Calculated properties

| Compound | Space group | Case | Method | Remark | Result |
|---|---|---|---|---|---|
| gas-phase ligand exchange TiCpCl3 + SiH3N(CH3)2 → Ti(N(CH3)2)CpCl2 + SiH3Cl | - | - | ωB97M-V//ωB97X-D3(BJ) | not checked against measurements | 298 K reaction enthalpy 0.8 kJ mol⁻¹; Gibbs free energy of reaction at 100 °C and 1 bar 15.9 kJ mol⁻¹; Gibbs free energy of reaction at 200 °C and 1 bar 20.0 kJ mol⁻¹; Gibbs free energy of reaction at 300 °C and 1 bar 24.0 kJ mol⁻¹; Gibbs free energy of reaction at 400 °C and 1 bar 28.1 kJ mol⁻¹ |
| uncovered (110) face of molybdenum | - | surface Mo atom (bonded to H and 10 Mo; level with the adsorbate-free surface's top heavy atom; one of 2 alike) beside the adsorbed product of the step AlHMe2 → AlMe2* + H*, surface concentration Γ = 0.89 nm⁻² | PBEsol ΔSCF on r²SCAN+rVV10 geometries | its lab check passed, but had no case like this; the product may have lower forms | Mo 3d5/2 binding energy (referenced to the Fermi level, calibrated to one measured line) 227.71 eV; Mo 3d5/2 chemical shift referenced to the substrate's own Mo 3d5/2 line -0.19 eV |
| reaction HfHCp(NH)Cl* → HfHCpCl* + NH* on Hf/N-terminated HfN(100) | - | - | rev-vdW-DF2 | - | Hf-N bond length in the transition state (breaking bond) 3.19 Å; rigid-slab imaginary frequency at the first-order saddle point, given as a positive number 240 cm^-1; transition-state net Bader charge of the adsorbate -1.35 e; ZPE(TS) − ZPE(reactant state) -0.05 eV |
| pyridine adsorbed on fluorinated α-Al2O3(0001), with 5.1 terminal F and 5.1 bridging F per nm² | - | intact molecule, surface coverage 0.73 nm^-2 | RPBE-D3//r²SCAN+rVV10 | not checked against measurements; a bond of the surface opens | adsorption energy E_ads (negative = exothermic) -1.62 eV |
| an extra Bi atom in amorphous Ta50C25N25 | - | relaxed from the largest voids, mean over sites | PBEsol on r²SCAN geometries | not checked against measurements; a learned potential made the glass; an estimate, as the glass settled further at some sites | E_sol vs. bulk Bi 2.25 eV |
| beta-Si₃N₄ | - | vacancy–Ti defect pair (Va_N–Ti_Si), N site with 3 Si ligands, mean bond length 1.73 Å, net spin moment 1 μB when the charge is 0 and 0 μB when it is -1 | HISS | a lower electronic state was found; such barriers missed their lab check, and real ones can be far lower | classical electron trapping barrier from configuration-coordinate potential energy curves, defect charge 0 before capture 1.08 eV; activation barrier for capture of an electron at charge 0, Marcus model 1.16 eV; classical hole-capture energy barrier from the crossing of the configuration-coordinate curves, initial charge -1 2.00 eV; Marcus hole-capture barrier, q = -1 1.28 eV |
| Mg_5 adsorbed on pristine rutile TiO₂(110) | - | - | r²SCAN+rVV10 | depends on the slab's thickness; this method missed its lab check; reactions weren't searched for, so a lower one may exist | energy of the surface-bond-breaking configuration relative to the lowest-energy intact configuration 0.05 eV |
| CH₄ adsorbed on α-cristobalite SiO₂(101) with 4.9 Si-H per nm² | - | intact molecule, surface coverage 0.61 nm^-2 | ωB97M-V//r²SCAN+rVV10 | not checked against measurements | adsorption energy E_ads (negative = exothermic) -0.15 eV |
| amorphous GaZnO_x (Ga/Zn = 1/2) | - | O atom (of those within 4 Å) whose 1s level changes most at an O vacancy (charge +2) | LAK ΔSCF on r²SCAN geometries | not checked against measurements; a learned potential made the glass; most sites include a lasting rearrangement of the glass | site-to-site variation (1σ) in the O 1s core-level shift across 31 sites 0.53 eV |
| surface reaction HCHO_ads → HCO_ads + H_ads on Rh(111) with 11.9 × 10¹⁴ cm⁻² of preadsorbed F | - | slab cell with a surface area of 1.01 nm² | harmonic transition-state theory on optB88-vdW//rev-vdW-DF2 | the same calculation in rev-vdW-DF2 missed its lab check on clean surfaces' barriers; the barrier may be too high, as the path starts above the reactants' lowest state; only an estimate, as no saddle converged | log10(k_f/s⁻¹) at 200 °C -1.4; log10(k_f/s⁻¹) at 300 °C 1.2; log10(k_f/s⁻¹) at 400 °C 3.0 |
| polar orthorhombic (Pca21) ZrO₂ with Ge on 6.25% of the cation sites and Ti on 6.25% of the cation sites | - | relaxed lattice parameters and positions (zero stress), one Zr₂₈Ge₂Ti₂O₆₄ SQS, no configurational averaging | r²SCAN+rVV10 | not checked against measurements; the polar phase is strongly distorted; uncertain, as one strain is very soft | Hill-averaged bulk modulus 180 GPa; Hill shear modulus, G_H 72 GPa |
| reaction of SiH(CH₃)₃ with H₂ to form SiH₂(CH₃)₂ and CH₄ in the gas phase | - | - | ωB97X-D3(BJ) | - | Δ_rS(298 K, 1 bar) 22.2 J/(mol K); ΔZPE_rxn 15.5 kJ mol⁻¹ |
| Ti–O bond cleavage in the titanium silicate cluster model TiF₃–OSi(OH)₃ by HF with H₃O⁺ in aqueous solution | - | reactants plus 3 explicit H2O, preformed etchant complex conc. 1 M, incoming group attaches to the metal first | r²SCAN-D4/SMD//B3LYP-D4 | this method missed its lab check; the change with temperature is unreliable; the metal has fewer neighbors than in many solids, so may react far more easily than its film; the metal may hold too few waters; ωB97M-V's barriers on metals are below measured ones; forms with a further bridge, which can be much lower, were left out | base-10 logarithm of the per-bond Eyring rate in s⁻¹ at 80 °C and a pre-associated etchant concentration of 1 mol L⁻¹ 8.1 |
| step CH₃CH₂OH* → CH₃CHOH* + H* on DMPD-precovered Ru(0001) (1.3 DMPD/nm²) | - | 1.59 nm² cell, dmpd: 2,4-dimethylpentadienyl | optB88-vdW//rev-vdW-DF2 | the same calculation in rev-vdW-DF2 missed its lab check on clean surfaces' barriers | activation barrier relative to the adsorbed reactant 0.78 eV; reverse barrier referenced to the products adsorbed separately 0.80 eV |
| third transition state in the aqueous cleavage of the Si-Si bond of SiF3-SiH2CH3 (a cluster model of carbon-doped silicon) by OH⁻ | - | 3 further explicit waters, etchant at 1 mol/L, associative path; at this point: 2 H transfers | B3LYP-D4/C-PCM | - | Si–Si_LG distance (LG: leaving group) 4.387 Å; magnitude of the imaginary wavenumber 411 cm^-1 |
| Pt-for-Ti substitution in amorphous Ti₄₂Si₈N₅₀ | - | arithmetic mean over sites | r²SCAN | not checked against measurements; a learned potential made the glass; some hops don't start from their lowest state; some hops differ from the host atom's; only 2 sites gave a value; sites were chosen for an easy hop of the host's atom | attractive interaction energy with a neighbouring Ti vacancy (negative if repulsive) -0.33 eV |
| a 5-atom In cluster on hydroxylated monoclinic HfO2(-111), with 2.3 terminal OH and 2.3 bridging OH per nm² | - | unreacted with the surface | r²SCAN+rVV10 | this method missed its lab check; the flat form isn't level | heaped or upright form energy, taken relative to the flat-lying form -0.29 eV |
| F-43m phase of BP with Mg-for-B substitution at 3.12% of the B positions (doping level 1.3×10²¹ cm⁻³) | - | neutral dopants arranged periodically, fixed undoped r2SCAN cell, without spin-orbit interaction | HSE06 on r²SCAN geometries | not checked against measurements; its carriers are neither clearly free nor bound; the valence band edge is ill-defined | dopant-induced energy shift of the lowest-lying state split from the valence-band edge -0.819 eV; spectral weight of the lowest VBM-derived level 27 %; ΔE on doping of the 2nd-lowest split VBM level 0.384 eV; spectral weight of the second-lowest VBM-derived level 70 % |
| uncovered (110) face of tantalum | - | surface Ta atom (bonded to 10 Ta, and to O of the adsorbate; 0.2 Å above the adsorbate-free surface's top heavy atom; one of 2 alike) beside intact adsorbed acetylacetone (enol), surface concentration Γ = 0.81 nm⁻² | r²SCAN ΔSCF on r²SCAN+rVV10 geometries | its lab check passed, but had no case like this | Ta 4f7/2 binding energy (referenced to the Fermi level, calibrated to one measured line) 22.28 eV; Ta 4f7/2 chemical shift referenced to the substrate's own Ta 4f7/2 line 0.71 eV; Ta 4f7/2 CLS in the initial-state approximation, relative to the substrate peak 0.82 eV; relaxation contribution to the Ta 4f7/2 chemical shift with respect to the substrate peak -0.11 eV |
| the gas-phase protolysis RuCl4 + H2O2 → Ru(OOH)Cl3 + HCl | - | - | ωB97X-D3(BJ) | - | length of the reacting H–O bond in the second reactant 0.97 Å; Mayer bond order (MBO) of the reactive H–O bond in the second reactant 0.98 |
| zircon-type HfSiO₄ | - | Sb at the Hf position (Sb_Hf), net magnetization 0 μB (q = -3), 1 μB (q = -4) | HISS | one charge is never the lowest (negative U); such values missed their lab check | reorganisation energy λ for q = -3, starting at the q = -4 equilibrium geometry 1.61 eV; electron–phonon coupling strength (Huang–Rhys factor) in charge state -3, from the geometry of charge state -4 50; effective phonon energy ħΩ in charge state -3, along the -3/-4 configuration coordinate 28 meV; reorganisation energy λ for q = -4, starting at the q = -3 equilibrium geometry 1.37 eV; electron–phonon coupling strength (Huang–Rhys factor) in charge state -4, from the geometry of charge state -3 44; effective phonon energy ħΩ in charge state -4, along the -3/-4 configuration coordinate 26 meV |
| amorphous GaZnO_x (Ga/Zn = 5/1) | - | Zn atom (bonded to 4 O at 1.86 to 2.06 Å), sample 4, generated by quenching, no defect introduced | r²SCAN with semicore states | such values missed their lab check; a learned potential made the glass | ⁶⁷Zn quadrupolar coupling constant C_Q -29.2 MHz |
| C | Fd3̄m, No. 227 | substitutional Re (Re_C), charge 0, spin 1/2, about D2d symmetry, nucleus: C with 4 C at 1.54 to 1.56 Å, 2.97 Å from the atom with the most spin, mean of 4 alike | r²SCAN on HSE06 geometries | - | ∫(ρ↑ − ρ↓) dV over the atom's Voronoi cell 0.002 electrons |
| rutile SnO₂ | P4₂/mnm, No. 136 | Rh at the Sn position (Rh_Sn), charge +1, spin 1, about D2h symmetry, nucleus: Sn with 6 O at 2.05 to 2.13 Å, 3.73 Å from the atom with the most spin, mean of 4 alike | PBEsol on HSE06 geometries | - | ∫(ρ↑ − ρ↓) dV over the atom's Voronoi cell -0.001 electrons |
| SiC(CH₃)(NCH₃)₂ adsorbed on the (010) surface of NiSi with mixed Ni/Si termination (lattice parameters b < a < c) | - | - | rev-vdW-DF2 | this method missed its lab check; the surface itself rearranges; a pose that displaces a surface atom is lower | formation energy w.r.t. CH₄(g) + NH₃(g) + SiH₄(g) + H₂(g) 2.77 eV |
| wurtzite GaN | P63mc | As on N's site next to Li on Ga's site, charge 0 | r²SCAN | such values missed their lab check, which had only other elements; HSE06 may give another structure | initial-state Ga 2p core-level binding-energy shift relative to the perfect crystal (single atom 3.1 Å from the defect center, lower value of the 2 inequivalent sites at that distance) -0.09 eV; average initial-state Ga 2p core-level shift (CLS, binding-energy scale) from pristine bulk for 3 atoms in the shell 3.1 Å from the defect center, higher in value of the shell's 2 environments 0.24 eV; Ga 2p binding-energy shift from the defect-free crystal in the initial-state approximation (average of 2 atoms 3.3 Å from the defect center) -0.06 eV; initial-state Ga 2p BE shift vs. pristine bulk (one atom, 3.4 Å from defect center) 0.10 eV; initial-state Ga 2p BE shift vs. pristine bulk (one atom, 3.5 Å from defect center) 0.05 eV |
| aqueous oxidation of the Si-Sb bond of SiF3-SbH2 (a cluster model of antimony-doped silicon) by HO2⁻ | - | stepwise oxidation mechanism, 3 additional explicit waters, etchant concentration 1 mol/L | ωB97M-V/SMD//B3LYP-D4 | this method missed its lab check | ΔE_el(separated reactants → reactant complex) -25.3 kJ mol⁻¹; electronic energy of the intermediate (IM, adduct) relative to the separated-reactant asymptote -114.4 kJ mol⁻¹; SCF energy of TS2 relative to the separated reactants, Sb-O bond making, Si-Sb and O-O bond rupture with H transfer -83.9 kJ mol⁻¹; electronic energy of the exit-channel complex relative to the separated-reactant asymptote -558.4 kJ mol⁻¹ |
| Si(110) with adsorbed H covering the rest of the surface | - | band of the Si-H stretch of SiH3 bonded to Ge (one mode per cell) at the reacting site after the step Si2H6(g) → SiH3* + SiH3* (at two bonded surface atoms (bare Si and bare Ge)), 1.3 nm² per periodic cell | r²SCAN+rVV10 | not checked against measurements; the product may have lower forms | IR intensity per cell with the field normal to the surface 0.0 km/mol |
| MgO in the rock-salt structure with Cd occupying 4 of the 16 Mg sites in the cell | - | one stress-free quasi-random supercell, space group: P1, pseudocubic axes: a ≤ b ≤ c, single domain, temperature: 0 K, strain: fixed | LDA | the same calculation in r2SCAN+rVV10 missed its lab check; r2SCAN+rVV10 misses the rise in permittivity seen in real (Be,Mg)O films | minimum principal static relative permittivity 13.4; intermediate principal value of the static permittivity tensor 14.5; static dielectric constant ε_s (largest principal component) 15.1 |
| SF₆ on the hydroxylated (111) surface of cubic bixbyite In₂O₃, 3.4 bridging OH nm⁻² | - | intact molecule, surface coverage 0.56 nm^-2 | r²SCAN+rVV10 | - | total Bader charge summed over the adsorbate atoms, net of nuclear charge -0.04 e; adsorption-induced vacuum level shift -0.08 eV |
| rupture of the Si–Ge linkage of SiH₂(GeH₃)-GeH₃ (a molecular model of SiGe) on attack by HF together with CH3COOH in water | - | extra explicit H2O: 3, etchant: 1 mol/L, preassociated, mechanism: associative | ωB97M-V/SMD//B3LYP-D4 | this method missed its lab check | ΔE_el(separated reactants → reactant complex) -19.2 kJ mol⁻¹ |
| Si_2O≡Si dangling bond near the Si(001)/HfO₂ interface | - | 0.6 Å into the Si from interface 2, the lower (001) face of Si against HfO2, total charge -1, reaction: Si-H → bare Si + H in a nearby bond | HISS + transition-state theory with a kT/h prefactor | one path at one site in one model; a carrier stays in the bands, so the reacting atoms have another charge; the same calculation in HSE06 missed its lab check | base-10 logarithm of the zero-point-corrected forward rate in s⁻¹ at 125 °C -23.3; base-10 logarithm of the zero-point-corrected forward rate in s⁻¹ at 400 °C -8.3; log10 k_−1 (k_−1 in s⁻¹, reverse step, ZPE-corrected) at 125 °C 5.8; log10 k_−1 (k_−1 in s⁻¹, reverse step, ZPE-corrected) at 400 °C 8.9 |